First-principles data

HSE06 hybrid DFT run on interstitial H near the interface of HfO2/SiO2 on Si(001), 4.8 Å into the amorphous HfO2 from interface 2, the first interface of SiO2 with HfO2, bonded to 1 O at charge +1, bonded to 3 Hf at charge -1, Fermi level at the VBM of Si, against H2 molecules (remark: one site in one model; not checked against measurements) finished: formation energy for a defect charge of +1 = 0.29 eV, formation energy for a defect charge of -1 = 0.68 eV
r2SCAN meta-GGA run on Hf on Si's site near the interface of pseudomorphic Si0.75Ge0.25 on Si(001), 2.0 Å into the Si from interface 1, at a site bonded to 4 Si, Fermi level at the VBM of Si0.75Ge0.25, against hcp Hf and Si (remark: one site in one model; not checked against measurements) finished: formation energy for a defect charge of 0 = 2.39 eV
RPBE//rev-vdW-DF2 run on Ni(cyclo[CCHCHCHCH])(NO) adsorbed on Al-terminated NiAl(100) (remark: the same calculation in rev-vdW-DF2 missed its lab check; an adsorbate's ring lies on the surface, and has nearly left its metal; some starts fell apart, so it may be short-lived) finished: formation energy referenced to solid Ni and gas-phase CH4, NH3, H2O and H2 = 7.61 eV
r2SCAN+rVV10//rev-vdW-DF2 run on CF3C(O)O on O-precovered Ir(111) (5.8 O/nm²), surface cell area 1.03 nm² (remark: the same calculation in rev-vdW-DF2 missed its lab check on clean surfaces) finished: reaction energy of formation from gaseous H2O, CH4, HF and H2 = 3.90 eV, change in E_ads with respect to the pristine surface (positive = less strongly bound) = 0.05 eV